DFT results

formula; symmetry; system; functional; result
Mg2Zn3S3Te2; R3m, no. 160; -; GGA-PBEsol; volume 24.0 Å³/atom
TiPt6Pd; P4/mmm; at 15 GPa; rMS-RPBEl; calculated band gap 0.00 eV